Computed values

* a-HfO2 (6.7 OH/nm²), reaction Hf(NMe2)4 → HfC8H24N4(H)* (in which the surface's O-H bond parts, with what it took from the surface in brackets; Hf(NMe2)4 = tetrakis(dimethylamido)hafnium) at a full inhibitor layer of pinacolborane (bound by HBpin + H* → BC6H12O2* + H2; 3.3 per nm²), 1.19 nm² cell, gas at 10 Pa: transition-state theory on rev-vdW-DF2//r2SCAN+rVV10 (remark: not checked against measurements; a higher saddle may lie on the way; one patch of a glass that a learned potential made; the product can fall back, so it assumes a further step that takes 1 s; with estimated vibrations) log10(r_net / s⁻¹) per site at 150 °C, competing reactions neglected -42.2, log10(r_net / s⁻¹) per site at 250 °C, competing reactions neglected -38.1, log10(r_net / s⁻¹) per site at 350 °C, competing reactions neglected -35.3
* a-SiO2 surface covered with fluorine at 4.1 atoms/nm², reaction F* + MoOCl4 → Cl* + MoOFCl3, 1.45 nm² cell, gas at 10 Pa: transition-state theory on r2SCAN+rVV10 (remark: this method missed its lab check on sticking probabilities; a higher saddle may lie on the way; one patch of a glass that a learned potential made; the slab has a lower form) log10(r_net / s⁻¹) per site at 150 °C, competing reactions neglected -8.7, log10(r_net / s⁻¹) per site at 250 °C, competing reactions neglected -7.2, log10(r_net / s⁻¹) per site at 350 °C, competing reactions neglected -6.2, log10(r_net / s⁻¹) per site at 450 °C, competing reactions neglected -5.5
* pristine (100) surface of TiN, reaction CHO2* + H2 → HCOOH + H* at a full inhibitor layer of HCOOH (bound by HCOOH → CHO2* + ½ H2; 5.6 per nm²), 1.78 nm² cell, gas at 10 Pa: transition-state theory on optB88-vdW//r2SCAN+rVV10 (remark: r2SCAN+rVV10 missed its lab check on layers' densities and losses; a higher saddle may lie on the way) log10(r_net / s⁻¹) per site at 150 °C, competing reactions neglected -26.6, log10(r_net / s⁻¹) per site at 250 °C, competing reactions neglected -20.0, log10(r_net / s⁻¹) per site at 350 °C, competing reactions neglected -15.6, log10(r_net / s⁻¹) per site at 450 °C, competing reactions neglected -12.5
* bare ruthenium(0001), reaction [C5H6O2]H* + Ru(EtCp)(dmpd) → [C5H6O2]Ru(EtCp)* + Hdmpd (Ru(EtCp)(dmpd) = (2,4-dimethylpentadienyl)(ethylcyclopentadienyl)ruthenium) at a full inhibitor layer of acetylacetone (enol) (bound by Hacac → C5H7O2* + ½ H2; 2.5 per nm²), less one molecule per cell,, 1.57 nm² cell, gas at 10 Pa: transition-state theory on r2SCAN+rVV10 (remark: not checked against measurements; with estimated vibrations) log10(r_net / s⁻¹) per site at 150 °C, competing reactions neglected -16.7, log10(r_net / s⁻¹) per site at 250 °C, competing reactions neglected -13.3, log10(r_net / s⁻¹) per site at 350 °C, competing reactions neglected -11.3
* bare copper(111), reaction Ru(tmm)(CO)3 → Ru(CO)3* + tmm* (Ru(tmm)(CO)3 = tricarbonyl(trimethylenemethane)ruthenium) at a full inhibitor layer of butanoic acid (bound by nPrCOOH → C4H7O2* + ½ H2; 6.1 per nm²), 1.48 nm² cell, gas at 10 Pa: transition-state theory on optB88-vdW//r2SCAN+rVV10 (remark: not checked against measurements; a surface atom is drawn up, over an unknown barrier; from a constrained structure, not a true saddle; its electronic state is in doubt; the final products' energy is unknown; the inhibitors move aside, over an unknown barrier; with estimated vibrations) log10(r_net / s⁻¹) per site at 150 °C, competing reactions neglected -34.8, log10(r_net / s⁻¹) per site at 250 °C, competing reactions neglected -28.2, log10(r_net / s⁻¹) per site at 350 °C, competing reactions neglected -23.7
* bare tungsten(110), reaction MoCl5 → MoCl4* + Cl* at a full inhibitor layer of 1-octanethiol (bound by OctSH → C8H17S* + ½ H2; 6.1 per nm²), 1.48 nm² cell, gas at 10 Pa: transition-state theory on optB88-vdW//r2SCAN+rVV10 (remark: not checked against measurements; from a constrained structure, not a true saddle; the adsorbed precursor is ionized, so this holds only at about one per cell; the final products' energy is unknown; the top may be a constrained point on the way into the layer; with estimated vibrations) log10(r_net / s⁻¹) per site at 250 °C, competing reactions neglected -44.1, log10(r_net / s⁻¹) per site at 400 °C, competing reactions neglected -34.5, log10(r_net / s⁻¹) per site at 550 °C, competing reactions neglected -28.5